compound & symmetry & system & functional & remark & result \\
\hline
CoNi3Si8 & Pmmm & - & DFT (PBE) & - & density of states within about 0.4 eV of the Fermi energy 0.204 states/eV per atom \\
NbWO4 & P-6m2 & Bi substituting for Nb, 1 in 4 & DFT-LDA & - & density of states within about 0.4 eV of the Fermi energy 0.073 states/eV per atom \\
W2C & Pbcn & neutral C vacancy, 24-atom cell & DFT (PBEsol) & - & density of states within about 0.4 eV of the Fermi energy 0.480 states/eV per atom \\
Hf2TiNb3N6 & P3m1 & O at the N position (site 6 of 6), 4.17% O & AM05 & - & density of states within about 0.4 eV of the Fermi energy 0.326 states/eV per atom \\
TaNbS2Te2 & P-6m2 & - & r2SCAN+D3(BJ)-ATM & doubtful & density of states within about 0.4 eV of the Fermi energy 0.778 states/eV per atom \\
MnSb2Se4 & P-1 & neutral Sb interstitial, 28-atom cell & optB86b-vdW & not the ground state; doubtful: the cell, or its vacuum, may be too small for this result & density of states within about 0.4 eV of the Fermi energy 0.177 states/eV per atom; electron spin polarization in an energy window around EF 52.07 % \\
AuAg & R-3m & Zn substituting for Au, 25% Zn & rSCAN & - & density of states within about 0.4 eV of the Fermi energy 0.283 states/eV per atom \\
CaAl2Si2 & P-3m1 & neutral Al-on-Ca antisite defect, under +1% of biaxial strain in the (0001) plane, 30-atom cell & DFT-LDA & - & density of states within about 0.4 eV of the Fermi energy 0.208 states/eV per atom \\
WReO6 & P4/mmm & Cl at the O position (next to 2 W), 16.7% Cl & DFT (PBE) & - & density of states within about 0.4 eV of the Fermi energy 0.405 states/eV per atom \\
In6N5P & P3m1 & Sn substituting for In (site 2 of 6), 1 in 24 & DFT (PBEsol) & - & density of states within about 0.4 eV of the Fermi energy 0.088 states/eV per atom \\
omega-phase titanium & - & substitutional Sc atom (11-fold site), 11.1% Sc & DFT (PBEsol) & - & density of states within about 0.4 eV of the Fermi energy 1.165 states/eV per atom \\
MoReS4 & C2/m & - & PBE+D3(BJ) & - & density of states within about 0.4 eV of the Fermi energy 0.411 states/eV per atom \\